With vdW-DF-cx, we obtain for a neutral Pt-on-Y antisite in SrYPt2P2 (space group P-3m1) (24-atom cell) a D(E) averaged from about 0.4 eV below to about 0.4 eV above EF of 0.413 states/eV per atom.
Calculations on the point defect Ba_Ca in Ca2Cu3O5 (space group Cmmm) (1-in-8 replacement) with r²SCAN+D3(BJ) yield a D(E) averaged from about 0.4 eV below to about 0.4 eV above EF of 0.252 states/eV per atom.